DFT results

| crystal | space group | theory | result |
|---|---|---|---|
| BaInCrF6 | P3m1 | r²SCAN+U | net magnetization 0.26 T |
| Ba2FeOsO6 | R-3m | r²SCAN+U | net magnetization 0.17 T |
| K3MnCl6 | P21/c | r²SCAN+U+rVV10 | net magnetization 0.17 T |
| TaFe4Sn | F-43m | r2SCAN | net magnetization 1.25 T; spin polarization ratio at the Fermi level 1 % |